DFT results

formula, case, functional, remark, reaction enthalpy at 298 K [eV]
reaction Ru(tmm)(CO)3(g) + 11/2 O2(g) → Ru(s) + 7 CO2(g) + 3 H2(g), tmm: trimethylenemethane, ωB97M-V with measured sublimation enthalpies, this method missed its lab check, -24.42
reaction Rh(acac)(CO)2(g) + 21/2 O3(g) → Rh(s) + 4 CO2(g) + 3 CO(g) + 21/2 O2(g) + 7/2 H2O(g), acac: acetylacetonate, ωB97M-V with measured sublimation enthalpies, this method missed its lab check, -41.51